Simulation summary

| Crystal | Space group | System | Functional | Remark | Result |
|---|---|---|---|---|---|
| α-aluminum(III) oxide | - | complex formed by substitutional Mg on the Al site and substitutional Zr on the Al site, charge +1, spin 1/2, about C1 symmetry, nucleus: O with 3 Al at 1.86 to 1.95 Å and 1 Mg at 2.10 Å, 2.71 Å from the atom with the most spin | PBEsol on HSE06 geometries | - | Fermi contact hyperfine coupling a_iso of ¹⁷O -1.77 MHz; anisotropic ¹⁷O hyperfine coupling constant b (A∥ = a + 2b) -5.13 MHz; ¹⁷O quadrupolar coupling constant C_Q 2.74 MHz; spin-up minus spin-down electron count in the atom's Voronoi cell 0.030 electrons |
| hafnium(IV) silicate | I4₁/amd | substitutional Fe on the Hf site, charge 0, spin 3, about C1 symmetry, nucleus: O with 1 Si at 1.64 Å, 1 Fe at 2.11 Å and 1 Hf at 2.24 Å, 2.11 Å from the atom with the most spin | DD-PBE0 on HSE06 geometries | the ground state is unsure | Fermi contact hyperfine coupling a_iso of ¹⁷O -11.4 MHz; anisotropic ¹⁷O hyperfine coupling constant b (A∥ = a + 2b) -1.36 MHz; ¹⁷O quadrupolar coupling constant C_Q 4.07 MHz; spin-up minus spin-down electron count in the atom's Voronoi cell 0.088 electrons |
| β-Ga2O3 | C2/m | Cl on O's site next to Fe on Ga's site, charge +1, spin 5/2, on the O site with 3 Ga at a mean 1.91 Å and the Ga site with 6 O at a mean 2.00 Å, about C1 symmetry, nucleus: O with 3 Ga at 1.87 to 2.13 Å and 1 Fe at 1.94 Å, 1.94 Å from the atom with the most spin | HSE06 | - | Fermi contact hyperfine coupling a_iso of ¹⁷O -11.5 MHz; anisotropic ¹⁷O hyperfine coupling constant b (A∥ = a + 2b) -3.20 MHz; ¹⁷O quadrupolar coupling constant C_Q -2.35 MHz; η_Q 0.17; spin-up minus spin-down electron count in the atom's Voronoi cell 0.135 electrons; s-orbital spin population in the atom's PAW sphere 0.007 electrons |
| cubic Y2O3 | Ia-3 | N on O's site next to interstitial H, charge +1, spin 1/2, about C1 symmetry, nucleus: O with 4 Y at 2.30 to 2.34 Å, 2.72 Å from the atom with the most spin | DD-PBE0 on HSE06 geometries | this charge is never the stable one | Fermi contact hyperfine coupling a_iso of ¹⁷O -20.3 MHz; anisotropic ¹⁷O hyperfine coupling constant b (A∥ = a + 2b) -18.7 MHz; ¹⁷O quadrupolar coupling constant C_Q -1.98 MHz; spin-up minus spin-down electron count in the atom's Voronoi cell 0.111 electrons |
| MgO | Fm-3m | Ga on Mg's site next to Ti on Mg's site, charge -1, spin 1, about C2v symmetry, nucleus: O with 4 Mg at 1.90 to 2.11 Å and 1 Ti at 2.16 Å, 2.16 Å from the atom with the most spin, mean of 2 alike | DD-PBE0 on HSE06 geometries | - | Fermi contact hyperfine coupling a_iso of ¹⁷O 0.34 MHz; anisotropic ¹⁷O hyperfine coupling constant b (A∥ = a + 2b) -2.29 MHz; ¹⁷O quadrupolar coupling constant C_Q 2.12 MHz; spin-up minus spin-down electron count in the atom's Voronoi cell 0.043 electrons |
| alpha-quartz SiO2 | P3221 | Hf on Si's site next to interstitial Cu, charge 0, spin 1/2, about C1 symmetry, nucleus: O with 1 Si at 1.59 Å and 1 Hf at 1.98 Å, 2.56 Å from the atom with the most spin | DD-PBE0 on HSE06 geometries | this charge is never the stable one | Fermi contact hyperfine coupling a_iso of ¹⁷O -47.5 MHz; anisotropic ¹⁷O hyperfine coupling constant b (A∥ = a + 2b) -14.0 MHz; ¹⁷O quadrupolar coupling constant C_Q -2.85 MHz; spin-up minus spin-down electron count in the atom's Voronoi cell 0.101 electrons |
| hafnium(IV) oxide | Pca2₁ | substitutional W on the Hf site, charge +1, spin 1/2, about C1 symmetry, nucleus: O with 1 W at 2.06 Å and 3 Hf at 2.16 to 2.30 Å, 2.06 Å from the atom with the most spin | r2SCAN on HSE06 geometries | the electron may be partly the host's own; in a test radical the isotropic part was over 25% off the all-electron value | Fermi contact hyperfine coupling a_iso of ¹⁷O -3.36 MHz; anisotropic ¹⁷O hyperfine coupling constant b (A∥ = a + 2b) -4.72 MHz |
| zinc monoxide | - | substitutional Rh on the Zn site, charge 0, spin 3/2, about C3v symmetry, nucleus: O with 3 Zn at 1.96 Å and 1 Rh at 2.14 Å, 2.14 Å from the atom with the most spin | HSE06 | - | Fermi contact hyperfine coupling a_iso of ¹⁷O -20.4 MHz; anisotropic ¹⁷O hyperfine coupling constant b (A∥ = a + 2b) -4.69 MHz; ¹⁷O quadrupolar coupling constant C_Q -0.26 MHz; η_Q 0.00; spin-up minus spin-down electron count in the atom's Voronoi cell 0.133 electrons; s-orbital spin population in the atom's PAW sphere 0.008 electrons |